Ga6Fe6Mn in Immm by r²SCAN -> density 7.53 g/cm³, energy above competing phases -11 meV/atom, cohesive energy 3.86 eV/atom, states at Fermi level 0.33 per eV per atom
SnS2 in P-31c by r2SCAN+rVV10 -> net magnetic moment 0.00 μB per atom
Li2Y3Au3 in P63/mcm by r²SCAN -> formation energy -0.69 eV per atom
MoHgO4 in I4_1/a by r2SCAN+U -> net magnetic moment 0.00 μB per atom